{"formula": "CoSbS3", "sg": "Pnma", "xc": "DFT-r2SCAN", "B0 [GPa]": 49}